{"compound": "F6InSbZn", "space_group": "P3, trigonal", "method": "r2SCAN+rVV10", "K/μ": 2.42, "longitudinal wave speed c_L [km/s]": 2.56, "transverse sound velocity [km/s]": 1.32, "average sound speed v_avg [km/s]": 1.48, "Debye temperature [K]": 174, "minimum phonon thermal conductivity [W m⁻¹ K⁻¹]": 0.45}
{"compound": "ordered MgIn0.75Al0.25", "space_group": "P4/mmm, tetragonal", "method": "r²SCAN", "CIELAB lightness L*": 92, "colour parameter a*": -2, "CIE 1976 b* coordinate": -5, "CIE 1976 a,b chroma": 5}
{"compound": "MgNb2Co3Sb3", "space_group": "Cc", "method": "r²SCAN", "NN Nb–Co separation [Å]": 2.46, "NN Co–Sb separation [Å]": 2.51, "NN Mg–Co separation [Å]": 2.65}
{"compound": "HgNa2Sb2Sr", "space_group": "Pmc21, orthorhombic", "method": "r²SCAN", "non-SOC r2SCAN band gap [eV]": 0.13}